DFT results

NbWMoS₆ (space group P3m1, no. 156), uniaxial strain ε = +1.5% along [112̄0] | GFN1-xTB (tight binding) (remark: doubtful: it relaxed to a cell whose proportions differ from the given one's by over 8%) | density of states N(E) averaged over approximately EF ± 0.2 eV: 0.503 states/eV per atom | elastic strain energy: 1.723 meV atom⁻¹ | axial stress under uniaxial loading (tensile positive): 2.057 GPa
Nb2SSi (space group P63/mmc) | MS2 | density of states N(E) averaged over approximately EF ± 0.2 eV: 0.440 states/eV per atom
Hf₂ReS₃Se₃ (space group Cm, no. 8) | SOGGA | density of states N(E) averaged over approximately EF ± 0.2 eV: 0.242 states/eV per atom
TaCoIr (space group Cmcm), on the lattice of TaCoNi | HISS | density of states N(E) averaged over approximately EF ± 0.2 eV: 0.463 states/eV per atom
WRu₄NiAl₂ (space group R3̄m, no. 166), +2.4% biaxial strain parallel to (101̄0) | PBEsol | density of states N(E) averaged over approximately EF ± 0.2 eV: 0.731 states/eV per atom | elastic strain energy: 20.68 meV atom⁻¹ | mean in-plane stress (negative in compression): 9.947 GPa
V₂Rh₂In (space group I4/mmm, no. 139) | r²SCAN+D3(BJ)-ATM | density of states N(E) averaged over approximately EF ± 0.2 eV: 0.699 states/eV per atom
ScNi₅ (space group P6/mmm, no. 191) | PBEsol | density of states N(E) averaged over approximately EF ± 0.2 eV: 1.052 states/eV per atom | spin polarization P close to the Fermi level: -16.73 % | maximum atom-resolved spin moment: 0.310 μ_B
Sr2PdGa3 (space group P-6m2) | PBEsol | density of states N(E) averaged over approximately EF ± 0.2 eV: 0.639 states/eV per atom
Ni₃Au₂Ga₂ (space group R3̄m, no. 166) | r2SCAN | density of states N(E) averaged over approximately EF ± 0.2 eV: 0.532 states/eV per atom | isotropic shear modulus μ (Hill approximation): 38.77 GPa | Hill Young's modulus EH: 107.5 GPa | Poisson's ratio (Hill): 0.386 | longitudinal sound speed in the polycrystalline material: 4.153 km/s | polycrystalline transverse sound velocity: 1.790 km/s
LaCoGe₃ (space group I4mm, no. 107) | r2SCAN | density of states N(E) averaged over approximately EF ± 0.2 eV: 0.354 states/eV per atom
La₃Li₂Sn₂ (space group Immm, no. 71), +2.4% biaxial strain parallel to (001) | AM05 | density of states N(E) averaged over approximately EF ± 0.2 eV: 0.980 states/eV per atom
Pd₄AuCuSn₄ (space group Pm, no. 6), uniaxial strain ε = +1.2% along [010] | r²SCAN+SOC | density of states N(E) averaged over approximately EF ± 0.2 eV: 0.325 states/eV per atom
Sc₄RhCo₃ (space group P4/mmm, no. 123) | LDA (remark: doubtful: the average over energy may be far from the value at the Fermi level itself, and can even change the other way) | density of states N(E) averaged over approximately EF ± 0.2 eV: 0.483 states/eV per atom
Y2BiO2 (space group I4/mmm), +2.4% uniaxial strain along [100] | SCAN | density of states N(E) averaged over approximately EF ± 0.2 eV: 0.117 states/eV per atom
Cd3In (space group Pm-3m), +0.8% biaxial strain in the (001) plane | HSE06 | density of states N(E) averaged over approximately EF ± 0.2 eV: 0.296 states/eV per atom | ⟨vF⟩: 16.21 10⁵ m/s
Sr₂Pd₃Sb₄ (space group P4̄m2, no. 115), at the lattice parameters of Sr₂Ni₃Sb₄ | PBEsol | density of states N(E) averaged over approximately EF ± 0.2 eV: 0.337 states/eV per atom